Q: What does PET-OMat-S (machine-learned potential) give for a neutral Si monovacancy (V_Si) in SnSiC₂ (P6₃mc) (32-atom cell, from the pure elements) (remark: doubtful: the cell, or its vacuum, may be too small for this result)?
A: The defect formation enthalpy ΔH_f is 5.7 eV.

Task: estimate the PET-OMat-S (machine-learned potential) result for neutral H at an interstitial site (Hᵢ) in GaAlN₂ (P3m1) (36-atom cell, from the pure elements).
Answer: defect formation enthalpy ΔH_f 1.9 eV